First-principles data

* Ge$_5$Si [No. 156], uniaxially strained by +1.6% along [0001], zero transverse strain: r2SCAN-L strain energy 0.023 meV/atom, stress along the uniaxial loading direction (positive for tension) 2.058 GPa
* Mg$_4$TeSe$_3$ [No. 221], ε$_{biax}$ = -1% in the (111) plane: DFT-PBEsol strain energy 1.788 meV/atom, mean in-plane normal stress in the tension-positive convention -1.296 GPa
* ZnTiF6 [Fm-3m], +1.5% biaxial strain in the (001) plane: DFT-PBEsol strain energy 4.046 meV/atom, mean in-plane normal stress in the tension-positive convention 2.800 GPa
* Zr2SSe2Te [Pm], +2.4% uniaxial strain along [001]: r2SCAN+rVV10 strain energy 4.611 meV/atom, stress along the uniaxial loading direction (positive for tension) 2.326 GPa
* ZnMgS$_2$ [No. 160], ε$_{biax}$ = -4.5% in the (0001) plane: PET-OMat-S (machine-learned potential) strain energy 34.57 meV/atom, mean in-plane normal stress in the tension-positive convention -5.996 GPa
* ZnMg$_2$As$_2$ [No. 156], ε$_{biax}$ = -0.75% in the (0001) plane: DFT (LDA) strain energy 1.029 meV/atom, mean in-plane normal stress in the tension-positive convention -1.155 GPa
* alpha-GeTe [No. 160], +5.4% [11$\bar{2}$0]/[1$\bar{1}$00] shear strain: DFT-r2SCAN strain energy 9.190 meV/atom, shear stress τ 1.932 GPa
* ZrHfO$_4$ [No. 7], (001) plane strained biaxially by +1%, remaining dimensions unchanged: DFT-r2SCAN strain energy 3.737 meV/atom, mean in-plane normal stress in the tension-positive convention 5.236 GPa
* Bi$_2$O$_2$Se [No. 139], +3% [001]/[110] shear strain: AM05 strain energy 0.927 meV/atom, shear stress τ 0.566 GPa
* NaH3N3C3O3Cl [R3m], -2.25% biaxial strain in the (0001) plane, other dimensions held: r2SCAN+D4 strain energy 3.399 meV/atom, mean in-plane normal stress in the tension-positive convention -1.926 GPa
* MgBeGe2P4 [I-4], -2.4% biaxial strain in the (001) plane: CHGNet 0.3.0+D3(BJ) (machine-learned potential) strain energy 1.759 meV/atom, mean in-plane normal stress in the tension-positive convention -0.752 GPa
* ZnNiNa$_2$O$_4$ [No. 10], uniaxially strained by +2.4% along [100]: PET-MAD-S 1.6 (machine-learned potential) strain energy 3.225 meV/atom, stress along the uniaxial loading direction (positive for tension) 4.179 GPa
* MgK$_2$GeSe$_4$ [No. 121], ε$_{biax}$ = +1.2% in the (110) plane: DFT (LDA) strain energy 1.437 meV/atom, mean in-plane normal stress in the tension-positive convention 0.738 GPa
* cubic CdO$_2$, ε$_{biax}$ = -1.2% in the (110) plane: DFT-PBEsol strain energy 1.762 meV/atom, mean in-plane normal stress in the tension-positive convention -1.892 GPa
* CrB-type NiB, uniaxially strained by -4.5% along [010]: MACE-MPA-0 (machine-learned potential) strain energy 20.24 meV/atom, stress along the uniaxial loading direction (positive for tension) -18.30 GPa
* NiMg$_2$N$_2$ [No. 12], (001) plane strained biaxially by +3%, remaining dimensions unchanged: vdW-DF-cx (remark: doubtful: it relaxed to a cell whose proportions differ from the given one's by over 8%) strain energy 17.57 meV/atom, mean in-plane normal stress in the tension-positive convention 7.301 GPa
* rock-salt GaN [Fm-3m], -3% biaxial strain in the (111) plane, other dimensions held: DFT (LDA) strain energy 39.67 meV/atom, mean in-plane normal stress in the tension-positive convention -24.23 GPa
* zinc-blende CdTe [F-43m], +3% shear strain between [001] and [110]: Stillinger-Weber (force field) strain energy 1.714 meV/atom, shear stress τ 0.531 GPa
* InS [R-3m], -2% biaxial strain in the (0001) plane: r2SCAN+D3(BJ) strain energy 7.019 meV/atom, mean in-plane normal stress in the tension-positive convention -2.139 GPa
* B19 PtV [No. 51], uniaxially strained by -0.8% along [010]: MEAM (force field) strain energy 1.394 meV/atom, stress along the uniaxial loading direction (positive for tension) -3.671 GPa
* Sc2SSe2 [Immm], +3% biaxial strain in the (001) plane, other dimensions held: DFT-PBEsol strain energy 19.54 meV/atom, mean in-plane normal stress in the tension-positive convention 4.554 GPa
* Al$_2$GaYN$_4$ [No. 25], uniaxially strained by +1.2% along [010]: DFT-r2SCAN strain energy 0.748 meV/atom, stress along the uniaxial loading direction (positive for tension) 1.576 GPa
* BaTeSe$_2$ [No. 99], ε$_{biax}$ = -1% in the (001) plane: WC strain energy 2.849 meV/atom, mean in-plane normal stress in the tension-positive convention -1.509 GPa
* AlInN$_2$ [No. 156], uniaxially strained by +1.5% along [0001]: PET-MAD-S 1.6 (machine-learned potential) strain energy 2.830 meV/atom, stress along the uniaxial loading direction (positive for tension) 4.680 GPa
* GaMnGe [No. 129], uniaxially strained by -1.6% along [100]: DFT-HSE06 (remark: doubtful) strain energy 1.494 meV/atom, stress along the uniaxial loading direction (positive for tension) -1.742 GPa
* 8H-SiC [P63mc], +1% biaxial strain in the (0001) plane, other dimensions held: PET-OMat-S (machine-learned potential) strain energy 3.688 meV/atom, mean in-plane normal stress in the tension-positive convention 5.500 GPa
* ZrSrSi$_2$O$_7$ [No. 5], (001) plane strained biaxially by +2%, remaining dimensions unchanged: DFT-PBEsol strain energy 9.904 meV/atom, mean in-plane normal stress in the tension-positive convention 5.993 GPa
* B1 CdO, ε$_{biax}$ = +0.8% in the (001) plane: DFT-r2SCAN strain energy 1.088 meV/atom, mean in-plane normal stress in the tension-positive convention 1.640 GPa, DOS within ~0.2 eV of E$_F$ 0.053 states/eV per atom
* TlTeS [No. 1], ε$_{biax}$ = +0.75% in the (001) plane: rev-vdW-DF2 strain energy 0.274 meV/atom, mean in-plane normal stress in the tension-positive convention 0.154 GPa
* AlGa$_2$P$_3$ [No. 119], ε$_{biax}$ = -0.75% in the (001) plane: DFT-r2SCAN strain energy 1.187 meV/atom, mean in-plane normal stress in the tension-positive convention -1.167 GPa
* CdAg$_2$GeTe$_2$Se$_2$ [No. 5], ε$_{biax}$ = +1.5% in the (100) plane: DFT (LDA) strain energy 1.453 meV/atom, mean in-plane normal stress in the tension-positive convention 0.545 GPa
* Mo$_2$AlInO$_8$ [No. 164], ε$_{biax}$ = -0.5% in the (0001) plane: TPSS strain energy 0.503 meV/atom, mean in-plane normal stress in the tension-positive convention -0.800 GPa